Computed values

[HSE06@PBE] rock-salt ZnO (Fm-3m), -3% biaxial strain in the (110) plane: computed VBM–CBM gap = 2.49 eV; vs measured: unstrained ZnO (wurtzite, P63mc): band gap = 3.35 eV (300 K, direct)